TaMoN₂ (P3̄m1, #164)
functional: LAK
mean density of states in a window of roughly ±0.2 eV centred on E_F: 0.405 states/eV per atom
Fermi velocity averaged over the Fermi surface: 6.054 10⁵ m/s

Ni₇Au (P4/mmm, #123), -3% equibiaxial strain in (001)
functional: GGA-PBE
mean density of states in a window of roughly ±0.2 eV centred on E_F: 1.751 states/eV per atom
spin polarization near E_F: -78.72 %
largest local magnetic moment (spin contribution): 0.652 Bohr magnetons
elastic strain energy: 13.95 meV atom⁻¹
mean in-plane stress (negative in compression): -6.848 GPa

BaPbTi2O6 (Fm-3m)
functional: LDA
calculated bandgap energy: 1.8 eV

TiMoS₄ (P6̄m2, #187), shear strain of +1.5% between the [112̄0] and [11̄00] directions
functional: GFN1-xTB (tight binding)
elastic strain energy: 0.546 meV atom⁻¹
tangential stress: 0.670 GPa

hcp elemental silver, +2.4% equibiaxial strain in (101̄0)
functional: LDA
remark: without LO-TO splitting
highest-frequency Γ mode without LO–TO splitting: 169 cm^-1

MgCoO₂ (P4/mmm, #123)
functional: r²SCAN
mean density of states in a window of roughly ±0.2 eV centred on E_F: 0.368 states/eV per atom
Fermi velocity averaged over the Fermi surface: 3.928 10⁵ m/s
spin polarization near E_F: -50.45 %
largest local magnetic moment (spin contribution): 1.433 Bohr magnetons

ordered Sn₀.₃₇₅Si₀.₁₂₅Ge₀.₅ (P4̄3m, #215), +2.4% equibiaxial strain in (001)
functional: MACE-MPA-0 (machine-learned potential)
cell volume per atom: 27 A^3/atom

Fe₂CoPdB₄ (Pm, #6)
functional: GGA-PBEsol
magnetic moment per atom: 0.1 μ_B/atom

Hg₆SSe₅ (Cm, #8)
functional: r²SCAN
cell volume per atom: 29 A^3/atom

Sn₃CdO₄ (C2/m, #12)
functional: rev-vdW-DF2
density: 6.691 g/cc
average nearest-neighbor distance: 2.204 Å
a-axis lattice constant: 4.898 Å
b-axis length: 4.633 Å
c lattice constant: 23.32 Å
lattice parameter β (conventional cell): 92.54 °

ordered Sn₀.₂₅Ge₀.₇₅Br₂ (P6̄m2, #187)
functional: rev-vdW-DF2
effective mass of electrons: 1.10 m_0

Li2AgSb (Cmcm), +2.4% biaxial strain in the (001) plane, other dimensions held
functional: LDA
lowest optical phonon frequency at Γ (imaginary shown as negative): 25.58 cm^-1